Simulation summary

r2SCAN meta-GGA gives cubic lithium fluoride (space group Fm-3m, #225) (under [100] uniaxial tensile stress) (remark: past the first instability in r2SCAN) a length of the most stretched Li–F bond at 10% tensile strain of 2.194 Å, a length of the most stretched Li–F bond at 12.5% tensile strain of 2.244 Å, a length of the most stretched Li–F bond at 15% tensile strain of 2.294 Å, a length of the most stretched Li–F bond at 17.5% tensile strain of 2.344 Å, a length of the most stretched Li–F bond at 20% tensile strain of 2.394 Å and a length of the most stretched Li–F bond at 22.5% tensile strain of 2.444 Å.